Calculated properties

| formula | space group | system | functional | remark | result |
|---|---|---|---|---|---|
| clean W(110) | - | Al atom (bonded to 3 Cl, and to 3 W of the surface) of intact adsorbed AlCl3, coverage = 0.88/nm2 | r2SCAN ΔSCF on r2SCAN+rVV10 geometries | its lab check passed, but had no case like this; its calibration, in a metal, may not carry over; at best metastable, as a reacted form is lower | Al 2p3/2 core-level binding energy relative to E$_F$ (calibrated against one experimental peak) 73.82 eV |
| amorphous InGaZnO_x (In/Ga/Zn molar ratio 2/1/3) | - | O atom (bonded to 2 In and 2 Zn; 3.31 Å from the defect) at an O vacancy with one H 3.6 Å away (charge -1; as H on metal; the missing O was bonded to 1 In, 2 Ga and 1 Zn; the metals nearest to the vacant site are Ga at 1.3 Å, In at 1.7 Å, Zn at 2.7 Å, Ga at 3.1 Å and Zn at 3.3 Å) | HSE06 on r2SCAN geometries | such values missed their lab check; a learned potential made the glass; metals trap two of the electrons, and in HSE06 such forms are almost never as stable as charge +1; the sign means little, as η is near 1 | ¹⁷O quadrupole coupling C_Q (eQV_zz/h) -2.58 MHz |
| amorphous oxide of Ga and Zn in the atomic ratio 5:1 | - | O atom (bonded to 2 Ga and 1 Zn; 2.76 Å from the defect) at an O vacancy with one H 2.4 Å away (charge -1; as H on metal; the missing O was bonded to 3 Ga; the metals nearest to the vacant site are Ga at 1.5 Å, Ga at 1.7 Å, Ga at 2.1 Å, Ga at 3.1 Å and Zn at 3.4 Å) | LAK on r2SCAN geometries | such values missed their lab check; a learned potential made the glass; metals trap two of the electrons | ¹⁷O quadrupole coupling C_Q (eQV_zz/h) 4.33 MHz |
| OH/diamond(100)-2×1 (bare, symmetric dimers) | - | 0.99 intact molecules per nm² | r2SCAN+rVV10 | - | length of the shortest adsorbate-to-surface O-C bond 1.40 Å; largest O-H bond length change upon adsorption -0.007 Å |
| MoC | P$\bar{6}$m2, #187 | bismuth replacing molybdenum (BiMo) | DFT-r2SCAN | not checked against measurements | dissolution energy of Bi with elemental bulk Bi and Mo as reference states 7.82 eV |
| bare h-La$_2$O$_3$(0001) | - | surface O atom (bonded to O and 3 La; 2.3 Å below the adsorbate-free surface's top heavy atom; one of 2 alike) beside reacted H2O2 (split into 2 × OH (on La)), coverage = 0.83/nm2 | HSE06 ΔSCF on r2SCAN+rVV10 geometries | its lab check passed, but had no case like this; other products may be lower; a little less sure, as it converged slowly | O 1s core-level binding energy (CLBE, from the surface's pre-adsorption vacuum level, aligned to one measured peak) 536.16 eV |
| clean Pt(111) | - | N atom (in C6H14NSi; bonded to 2 C and Si) of reacted SiH3(NiPr2) (split into C6H14NSi (on Pt) and 3 × H (on Pt)), coverage = 0.94/nm2 | RPBE ΔSCF on r2SCAN+rVV10 geometries | not checked against measurements; other products may be lower | N 1s CLS (reference: N bonded to 2 C and Si in SiH$_3$(NiPr$_2$) gas, WF of the adsorbate-free surface added) -0.20 eV |
| wurtzite AlN | P6$_3$mc, #186 | vacancy-beryllium pair (VN–BeAl), charge 0, Cs symmetry, atom: the defect's Be, with 3 N as neighbours | RPBE at r2SCAN's lattice | - | highest single-atom vibrational wavenumber with all other atoms frozen 678 cm-1 |
| AlH(CH3) adsorbed on Al-terminated RuAl(100) precovered with 1.9 chd per nm² | - | 1.61 nm² cell, chd: 1,3-cyclohexadiene | RPBE//rev-vdW-DF2 | the same calculation in rev-vdW-DF2 missed its lab check on clean surfaces | ΔE$_{form}$ with Al(s) and CH$_4$(g) as reference states 0.54 eV |
| gaseous V(SMe)4 | - | name: tetrakis(methanethiolato)vanadium | r2SCAN-D4//ωB97X-D3(BJ) | not checked against measurements; the double hybrid and the other functionals disagree | vertical ionization energy 7.43 eV; adiabatic ionization energy 7.07 eV |
| alpha-GaN | - | nitrogen-germanium pair (N$_{\mathrm{i}}$–Ge$_{\mathrm{Ga}}$), charge +1, spin 1/2, about C1 symmetry, nucleus: N with 4 Ga at 1.93 to 1.96 Å, 2.83 Å from the atom with the most spin | r2SCAN on HSE06 geometries | in a test radical the isotropic part was over 25% off the all-electron value | isotropic hyperfine parameter A$_{iso}$ of ¹⁴N 10.8 MHz; dipolar hyperfine coupling T of ¹⁴N (A∥ = A$_{iso}$ + 2T) 2.33 MHz |
| initially bare α-Al2O3(1-102), after adsorbing 0.8 HBr per nm² | - | 1.22 nm² cell | rev-vdW-DF2//r2SCAN+rVV10 | - | modification-induced vacuum level shift, measured against the potential deep inside the slab 0.50 eV |